Calculated properties

NaLiZnS2 (P3m1) (-0.75% biaxial strain in the (0001) plane) was studied in DFT-r2SCAN, where its mean electron effective mass equals 0.24 electron masses. Within PET-MAD-S 1.6 (machine-learned potential), PbGe2SSe2 (P3m1) is found to have a lowest optical phonon at the zone centre (negative if imaginary) of 28.46 cm⁻¹.